DFT results

Q: What does LDA give for Cu5FeAg10 (P4mm) (pair arrangement: intermediate) (remark: doubtful: it includes the strain energy of another functional's geometry)?
A: The pair binding energy (negative = bound) is -0.106 eV.

Task: estimate the HSE06 result for Al3GaB4CN7 (P1) (pair arrangement: intermediate) (remark: doubtful: it includes the strain energy of another functional's geometry).
Answer: pair binding energy (negative = bound) -4.535 eV

Q: What does MACE-MPA-0 (machine-learned potential) give for Na8SbSe7 (P-6m2) (close pair)?
A: The pair binding energy (negative = bound) is 0.226 eV.

Task: estimate the HSE06 result for La8SiSb5Bi2 (I-42d) (dopants on mutually distant sites) (remark: doubtful: it includes the strain energy of another functional's geometry).
Answer: pair binding energy (negative = bound) 0.042 eV

Q: What does HSE06 give for ordered Mg2.5Zn6.5Pt10Sn (P1) (dopants on mutually distant sites) (remark: doubtful: it includes the strain energy of another functional's geometry)?
A: The pair binding energy (negative = bound) is 0.158 eV.

Task: estimate the WC result for BiMg7Te8 (Cm) (near configuration) (remark: doubtful: it includes the strain energy of another functional's geometry).
Answer: pair binding energy (negative = bound) -1.515 eV

Task: estimate the BEEF-vdW result for Ga3B15P16O2 (P3) (dopants on mutually distant sites) (remark: doubtful: it includes the strain energy of another functional's geometry).
Answer: pair binding energy (negative = bound) -2.242 eV

Q: What does HISS give for Pd6Se7Cl (Pm) (dopants on mutually distant sites) (remark: doubtful: it includes the strain energy of another functional's geometry)?
A: The pair binding energy (negative = bound) is -0.007 eV.

Task: estimate the HSE06 result for Sn2Pb5TlS4Se4 (P1) (pair arrangement: intermediate) (remark: doubtful: it includes the strain energy of another functional's geometry).
Answer: pair binding energy (negative = bound) -0.364 eV

Q: What does PET-OMat-S (machine-learned potential) give for Mo2Ta2SSe6I (Cm) (dopants on mutually distant sites) (remark: doubtful: it includes the strain energy of another functional's geometry)?
A: The pair binding energy (negative = bound) is 0.210 eV.

Q: What does PBEsol give for Te3Se8IO3 (P1) (far pair) (remark: doubtful: the reference from which the result counts may be unsound)?
A: The pair binding energy (negative = bound) is -0.574 eV.

Task: estimate the PET-OMat-S (machine-learned potential) result for CoCr7Mo2Sc2 (P2_1) (pair arrangement: intermediate).
Answer: pair binding energy (negative = bound) 0.027 eV

Task: estimate the r²SCAN result for Ga3Pt2Rh10La6As9 (C2) (near configuration) (remark: doubtful: the cells may differ in a second way, such as a distortion that only some of them made, so their differences needn't come from the stated change).
Answer: pair binding energy (negative = bound) -0.305 eV

Q: What does TM give for Rh25Zr2 (R-3m) (dopants on mutually distant sites) (remark: doubtful: it includes the strain energy of another functional's geometry)?
A: The pair binding energy (negative = bound) is 0.136 eV.

Task: estimate the HSE06 result for Bi6Ag13Mn2O18 (R3m) (dopants on mutually distant sites) (remark: doubtful: it includes the strain energy of another functional's geometry).
Answer: pair binding energy (negative = bound) 1.387 eV

Task: estimate the HSEsol result for SnTi17 (Cmme) (dopants on mutually distant sites) (remark: doubtful: it includes the strain energy of another functional's geometry).
Answer: pair binding energy (negative = bound) 0.089 eV